MnFeSi2 (manganese iron silicide) (#123), neutral silicon vacancy, vs. pure elements, 32 atoms/cell by PET-OMat-S (machine-learned potential) -> formation energy 2.21 eV
ZrRhCuSi2 (zirconium rhodium copper silicide) (#119), (100) slab, film thickness 3.7 Å by r2SCAN+SOC -> work function Φ 4.22 eV
Sr3ScFe2O9 (strontium scandium iron oxide) (#164), lanthanum replacing strontium (site 2 of 2), site fraction 1/9 by r2SCAN meta-GGA (remark: doubtful) -> substitutional energy -2.97 eV
Au-Ag-Sn compound Au3Ag4Sn2 (#12) by HSE06 hybrid DFT -> calculated E_g 0.00 eV
Sc-Fe-Cu compound Sc5Fe2Cu (#69), gold replacing copper, site fraction 1/4 by r2SCAN meta-GGA -> a-axis lattice constant 9.513 Å, cell length b 9.520 Å, unit-cell edge length c 13.29 Å, average distance from the impurity site to the 8 nearest atoms 2.909 Å, relative change in volume per atom 0.773 %
β-Nb2C (P-31m), La substituting for Nb, 1 in 18 by HISS -> density of states within about 0.4 eV of the Fermi energy 0.381 states/eV per atom
RhGa4Al (I4/mcm), Sn substituting for Al, 1 in 4 by r2SCAN meta-GGA -> density of states within about 0.4 eV of the Fermi energy 0.345 states/eV per atom
AgPS4 (#2), neutral silver vacancy (site 2 of 2), 36 atoms/cell by DFT-LDA -> total spin moment per cell 0.999 Bohr magnetons, largest on-site spin moment 0.343 Bohr magnetons